{"formula": "TiSi2", "sg": "Cmcm", "case": "rearranged defect that replaces one Ti with B", "xc": "r2SCAN", "displacement of the B atom from the nearest ideal Si lattice site [Å]": 0.45}